crystal; case; theory; remark; P_ind normal to the film (E = 1 MV/cm, softer sense) [μC/cm²]; ESD (1 MV/cm, field normal to film, softer sense) [J/cm³]
Ca4Ti3O10 in the Ruddlesden-Popper structure; (001) film at +2% biaxial strain, space group Pc, the ideal Ruddlesden-Popper cell's axes a ≤ b, single domain at 0 K and fixed strain; LDA; "the same calculation in r2SCAN+rVV10 missed its lab check; the Ruddlesden-Popper cell can't hold tilts that may lower it; the cell is polar, so this may be a frozen ferroelectric's response; r2SCAN+rVV10 missed a lab check of how strain shifts anatase's soft mode"; 2.47; 1.24
perovskite KNbO3; (110) film at -2% biaxial strain, space group Amm2, pseudocubic axes a ≤ b, single domain at 0 K and fixed strain; r2SCAN+rVV10 with PBEsol's Born charges and ε∞; "this method missed its lab check; the cell is polar, so this may be a frozen ferroelectric's response; r2SCAN+rVV10 missed a lab check of how strain shifts anatase's soft mode"; 2.39; 1.22